Simulation summary

trigonal MgZnO2 (P3m1), ordered, space group P3m1, 33% unlike pairs / HSE06@PBE / calculated bandgap: 3.4 eV; vs observed: Mg0.5Zn0.5O (alloy): band gap = 4.5 eV (film)
orthorhombic Ge3Si2C (Imm2), 15 GPa / GGA-PBEsol / calculated bandgap: 0.0 eV
B2NP (P-6m2), at 3 GPa / HSE06@PBE / calculated bandgap: 0.7 eV
cubic Tl3PBr6 (Fm-3m), in the Cs3PBr6 lattice / B3LYP / calculated bandgap: 2.5 eV
trigonal Al3NP2 (P3m1), in the Ga3NP2 lattice / B3PW91 / calculated bandgap: 1.3 eV
Hf2ZrTiSe8 (P-3m1), -1.2% biaxial strain in the (0001) plane / optB88-vdW / calculated bandgap: 0.0 eV
rutile GeO2 (P42/mnm), +1% biaxial strain in the (100) plane / HSE06 hybrid DFT / calculated bandgap: 3.5 eV; vs observed: unstrained GeO2 (rutile, P42/mnm): band gap = 4.68 eV
HfSe2, two-dimensional structure, in the HfS2 lattice / GGA-PBEsol / calculated bandgap: 0.0 eV
trigonal In2GaAlN4 (P3m1), ordered, space group P3m1, 30% unlike pairs / HSE06@PBE / calculated bandgap: 1.5 eV
trigonal HfCo2Cu (P3m1) / PW91 / calculated bandgap: 0.0 eV
trigonal Mg2Cd4Se3Te3 (P3m1) / RPBE+D3 / calculated bandgap: 0.8 eV
orthorhombic Pb4S3Se (Pmmm), (001) in-plane biaxial strain of -3.6% / DFT-LDA / calculated bandgap: 0.0 eV
tetragonal Ti2CoCu (P4/mmm), +2% biaxial strain in (100), no Poisson relaxation / GGA-PBE / calculated bandgap: 0.0 eV
monoclinic GeSi3C3Sn (C2), (001) in-plane biaxial strain of +3% / PBEsol0 / calculated bandgap: 1.6 eV
wurtzite GaN (P63mc) / RPBE / calculated bandgap: 2.0 eV; vs observed: band gap = 3.39 eV (2H, direct)
8H-SiC / GGA-PBEsol / calculated bandgap: 1.7 eV; vs observed: band gap = 2.86 eV (8H, indirect, exciton gap)